DFT (r2SCAN) run on intermetallic Mg2Zn2Sn [#65] finished: average volume per atom = 19 Å³/atom
DFT (r2SCAN) run on intermetallic SrRhAl5 [#123] finished: unscreened free-electron (Drude) plasma energy = 4.79 eV, minimum unscreened plasma energy over polarizations = 3.78 eV, position of the lowest plasmon resonance = 14.62 eV, plasmonic figure of merit −ε′/ε″ at 633 nm = 0.03, αs (opaque sample) = 40 %, daylight transmission at 10 nm thickness = 20 %
DFT (r2SCAN) run on Ca2FN2 [#15] finished: abs. cross section per particle volume (small sphere in water, 400–700 nm) = 15 μm²/μm³, abs. cross section per particle volume (small sphere in water, 700–1350 nm) = 19 μm²/μm³
DFT (r2SCAN) run on Ru5Al6Ge (ruthenium aluminum germanide) [#71] finished: Ge 4p electron count per atom (filled states) = 2.7, centre of gravity of the occupied Ge 4p states with respect to the Fermi energy = -4.95 eV
DFT (r2SCAN) run on B4Ga3LaO12 [#155] finished: me* (DOS) = 2.7 m0, 300 K effective density of conduction-band states NC = 1.1e+20 per cm³, E_CB2 − E_CB1 = 0.25 eV, hole effective mass = 5.2 m0, density of states effective mass of holes = 6.9 m0, VB effective density of states at 300 K = 4.6e+20 per cm³
r2SCAN+rVV10 run on RbAcGeSe4 [P21/m] finished: ΔHf = -1.4 eV/atom
DFT (r2SCAN) run on SrFeRhGe2 (strontium iron rhodium germanide) [#119] finished: logarithmic volume derivative of the magnetic moment = 0.42, bulk modulus = 76.4 GPa
DFT (r2SCAN) run on MnNi2InN (manganese nickel indium nitride) [#123] finished: Bader partial charge averaged over Mn sites = 0.85 e, Bader partial charge averaged over Ni sites = 0.16 e, Bader partial charge averaged over In sites = 0.20 e, Bader partial charge averaged over N sites = -1.38 e
r2SCAN with spin–orbit coupling run on B2BaSe6 [#64] finished: Eg (r2SCAN+SOC) = 2.05 eV
DFT (r2SCAN) run on Sr2InIrO6 [C2/m] finished: m* of holes at 23° from the normal to (001) = 3.2 m0, m*h (3° off [10−1]) = 5.8 m0, effective mass of holes in the b direction = 8.8 m0
DFT (r2SCAN) run on intermetallic RhCu3Al4 [#123] finished: elastic shear modulus = 57.5 GPa, tensile modulus = 153 GPa, Poisson ratio = 0.33, density = 6.40 g cm⁻³, bulk modulus = 151 GPa, universal anisotropy index A^U = 2.7
DFT (r2SCAN) run on ScMgPdAu [F-43m] finished: reflectance trough wavelength = 400 nm, R_min at the reflectivity dip = 31 %
r2SCAN+rVV10 run on Bi2Cs3P3S12 [#14] finished: conduction-band effective mass = 1.50 m0
r2SCAN+rVV10 shifted to the HSE06 gap run on C10H12CdN10O12 [#2] finished: direct absorption onset at α = 1 μm⁻¹ = 4.68 eV, calculated absorption edge offset above Eg = 0.10 eV, direct absorption onset at α = 10 μm⁻¹ = 4.93 eV, absorption coefficient at 589 nm from direct transitions = 0.00 per μm, ideal solar cell efficiency for a 0.5 μm thick absorber with direct absorption only = 0.0 %
DFT (r2SCAN) run on intermetallic CaLaMg10 [#47] finished: ΔHf = -0.1 eV/atom
DFT (r2SCAN) run on intermetallic Y3Cu [#62] finished: Y 4d electron count per atom (filled states) = 2.1, centre of gravity of the occupied Y 4d states with respect to the Fermi energy = -1.16 eV, Cu 3d electron count per atom (filled states) = 9.7, centre of gravity of the occupied Cu 3d states with respect to the Fermi energy = -3.40 eV